DFT results

## CuAu-ordered Ga2PAs (No. 115)
GW (G0W0@PBE) results
calculated smallest direct gap: 1.875 eV
measured: GaP0.5As0.5 (alloy, F-43m): smallest direct gap = 2.04 eV (polycrystal, 1e+17 carriers per cm³, 300 K, electroreflectance)

## wurtzite MgSe (No. 186)
GLLB-SC results
calculated smallest direct gap: 4.998 eV
measured: MgSe (zinc blende, F-43m): band gap = 4.05 eV (300 K)